r2SCAN run on tetragonal V3B2 in #127 finished: E_f = -0.80 eV per atom [expt.: formation enthalpy -303.76 kJ/mol (298 K)]
r²SCAN+rVV10 run on TlBaAsS4 in P21/m finished: E_f = -0.96 eV per atom